Simulation summary

Calculations on a (111) slab of YPb3 in Pm-3m (t_film = 14.1 Å) with r²SCAN yield a density of states within about 0.2 eV of the Fermi energy of 0.553 states/eV per atom. With PBE, we obtain for a sheet of Sn2Ge2H a density of states within about 0.2 eV of the Fermi energy of 0.026 states/eV per atom. With r²SCAN, we obtain for TiSiGe in F222 a density of states within about 0.2 eV of the Fermi energy of 0.345 states/eV per atom. With RPBE, we obtain for a (11-20) slab of ordered FeTe0.5Se0.5 in R-3m (t_film = 7.3 Å) (remark: doubtful) a density of states within about 0.2 eV of the Fermi energy of 1.910 states/eV per atom. With PBE, we obtain for a (100) slab of umangite (Cu3Se2) (t_film = 9.4 Å) a density of states within about 0.2 eV of the Fermi energy of 0.677 states/eV per atom. Calculations on a (010) slab of Ti3CoPd2Ge3 in Amm2 (t_film = 5.7 Å) with PBE yield a density of states within about 0.2 eV of the Fermi energy of 0.962 states/eV per atom. Calculations on a 2D slab of 1T-titanium diselenide (thickness of 3 layers) with LDA yield a density of states within about 0.2 eV of the Fermi energy of 0.314 states/eV per atom. Calculations on a thin film exposing the (001) face of W2MoSi6 (t_film ≈ 10 Å, surface ∥ parent {100}_tet, Nb replacing the outermost W) with LDA yield a density of states within about 0.2 eV of the Fermi energy of 0.488 states/eV per atom. Calculations on a (010) slab of ZrVSe4 in Pc (t_film = 12.6 Å) with PBEsol yield a density of states within about 0.2 eV of the Fermi energy of 0.421 states/eV per atom, a spin polarization near E_F of 96.41 % and a largest local spin magnetic moment μ_spin of 1.406 μ_B. Calculations on the (100) surface of tetragonal CsO2 in I4/mmm (4.5 Å film) with PBE+D3 yield a density of states within about 0.2 eV of the Fermi energy of 2.144 states/eV per atom. Calculations on a (11-20) slab of TaWC in P3m1 (t_film = 7.7 Å) with r2SCAN+rVV10 yield a density of states within about 0.2 eV of the Fermi energy of 0.638 states/eV per atom. With LDA, we obtain for InGaNAs in P3m1 a density of states within about 0.2 eV of the Fermi energy of 0.115 states/eV per atom.